| crystal | space group | theory | result |
|---|---|---|---|
| Ca₃Ce₂P₆Ti | #12 | r2SCAN + SOC | spin-orbit-induced spin splitting in the valence band 0.00 meV; VB spin-splitting coefficient α 0.00 eV Å; spin-splitting energy ΔE (CB) 0.00 meV; conduction-band spin-splitting constant α 0.00 eV Å |
| BaO₈Si₂U | #63 | r2SCAN + SOC | spin-orbit-induced spin splitting in the valence band 0.00 meV; VB spin-splitting coefficient α 0.00 eV Å; spin-splitting energy ΔE (CB) 0.00 meV; conduction-band spin-splitting constant α 0.00 eV Å |
| AuCl₆InK₂ | #1 | r2SCAN + SOC | spin-orbit-induced spin splitting in the valence band 93 meV; spin-splitting energy ΔE (CB) 6 meV; conduction-band spin-splitting constant α 0.17 eV Å |
| KSbSeTe | #156 | r2SCAN + SOC | spin-orbit-induced spin splitting in the valence band 90 meV; spin-splitting energy ΔE (CB) 16 meV; conduction-band spin-splitting constant α 0.62 eV Å |
| BaMoO₆Se | #14 | r2SCAN + SOC | spin-orbit-induced spin splitting in the valence band 0.00 meV; VB spin-splitting coefficient α 0.00 eV Å; spin-splitting energy ΔE (CB) 0.00 meV; conduction-band spin-splitting constant α 0.00 eV Å |
| CdMg₂Se₅Zn₂ | #44 | r2SCAN + SOC | spin-orbit-induced spin splitting in the valence band 0.00 meV; VB spin-splitting coefficient α 0.09 eV Å; spin-splitting energy ΔE (CB) 0.00 meV |
| GaInMgS₄ | #74 | r2SCAN + SOC | spin-orbit-induced spin splitting in the valence band 0.00 meV; VB spin-splitting coefficient α 0.00 eV Å; spin-splitting energy ΔE (CB) 0.00 meV; conduction-band spin-splitting constant α 0.00 eV Å |
| HO₅PPt | #2 | r2SCAN + SOC | spin-orbit-induced spin splitting in the valence band 0.00 meV; VB spin-splitting coefficient α 0.00 eV Å; spin-splitting energy ΔE (CB) 0.00 meV; conduction-band spin-splitting constant α 0.00 eV Å |
| C₂₀H₈F₆O₆ | #2 | r2SCAN + SOC | spin-orbit-induced spin splitting in the valence band 0.00 meV; VB spin-splitting coefficient α 0.00 eV Å; spin-splitting energy ΔE (CB) 0.00 meV; conduction-band spin-splitting constant α 0.00 eV Å |
| β-Li₂O₃Ti | - | r2SCAN + SOC | spin-orbit-induced spin splitting in the valence band 0.00 meV; VB spin-splitting coefficient α 0.00 eV Å; spin-splitting energy ΔE (CB) 0.00 meV; conduction-band spin-splitting constant α 0.00 eV Å |
| C2H4N6O2 | C2/c | r2SCAN + SOC | spin-orbit-induced spin splitting in the valence band 0.00 meV; VB spin-splitting coefficient α 0.00 eV Å; spin-splitting energy ΔE (CB) 0.00 meV; conduction-band spin-splitting constant α 0.00 eV Å |
| Be₂F₇Li₂Rb | #14 | r2SCAN + SOC | spin-orbit-induced spin splitting in the valence band 0.00 meV; VB spin-splitting coefficient α 0.00 eV Å; spin-splitting energy ΔE (CB) 0.00 meV; conduction-band spin-splitting constant α 0.00 eV Å |
| Sc2I2Cl | C2/m | r2SCAN + SOC | spin-orbit-induced spin splitting in the valence band 0.00 meV; VB spin-splitting coefficient α 0.00 eV Å; spin-splitting energy ΔE (CB) 0.00 meV; conduction-band spin-splitting constant α 0.00 eV Å |
| Cu₄La₄O₄SSe₃ | #99 | r2SCAN + SOC | spin-orbit-induced spin splitting in the valence band 0.00 meV; spin-splitting energy ΔE (CB) 0.00 meV |
| Na₂P₂Rb₂Se₆ | #12 | r2SCAN + SOC | spin-orbit-induced spin splitting in the valence band 0.00 meV; VB spin-splitting coefficient α 0.00 eV Å; spin-splitting energy ΔE (CB) 0.00 meV; conduction-band spin-splitting constant α 0.00 eV Å |
| C₁₄H₁₄O₂Se₂ | #2 | r2SCAN + SOC | spin-orbit-induced spin splitting in the valence band 0.00 meV; VB spin-splitting coefficient α 0.00 eV Å; spin-splitting energy ΔE (CB) 0.00 meV; conduction-band spin-splitting constant α 0.00 eV Å |
| KNaMgTe2 | I-4m2 | r2SCAN + SOC | spin-orbit-induced spin splitting in the valence band 120 meV; spin-splitting energy ΔE (CB) 0.00 meV; conduction-band spin-splitting constant α 0.08 eV Å |
| AlBrCl₄Sb₂Te₂ | #15 | r2SCAN + SOC | spin-orbit-induced spin splitting in the valence band 0.00 meV; VB spin-splitting coefficient α 0.00 eV Å; spin-splitting energy ΔE (CB) 0.00 meV; conduction-band spin-splitting constant α 0.00 eV Å |
| Ca₃P₆Th₂Zr | #12 | r2SCAN + SOC | spin-orbit-induced spin splitting in the valence band 0.00 meV; VB spin-splitting coefficient α 0.00 eV Å; spin-splitting energy ΔE (CB) 0.00 meV; conduction-band spin-splitting constant α 0.00 eV Å |
| AsCsHTl | #156 | r2SCAN + SOC | spin-orbit-induced spin splitting in the valence band 27 meV; spin-splitting energy ΔE (CB) 73 meV; conduction-band spin-splitting constant α 1.2 eV Å |
| FrH₂P | #59 | r2SCAN + SOC | spin-orbit-induced spin splitting in the valence band 0.00 meV; VB spin-splitting coefficient α 0.00 eV Å; spin-splitting energy ΔE (CB) 0.00 meV; conduction-band spin-splitting constant α 0.00 eV Å |
| C8H12BGaIN4S2 | C2/m | r2SCAN + SOC | spin-orbit-induced spin splitting in the valence band 0.00 meV; VB spin-splitting coefficient α 0.00 eV Å; spin-splitting energy ΔE (CB) 0.00 meV; conduction-band spin-splitting constant α 0.00 eV Å |
| BaNa₂O₇V₂ | #155 | r2SCAN + SOC | spin-orbit-induced spin splitting in the valence band 3 meV; VB spin-splitting coefficient α 0.05 eV Å; spin-splitting energy ΔE (CB) 13 meV; conduction-band spin-splitting constant α 0.22 eV Å |
| Al₃F₁₂Fr₂K | #166 | r2SCAN + SOC | spin-orbit-induced spin splitting in the valence band 0.00 meV; VB spin-splitting coefficient α 0.00 eV Å; spin-splitting energy ΔE (CB) 0.00 meV; conduction-band spin-splitting constant α 0.00 eV Å |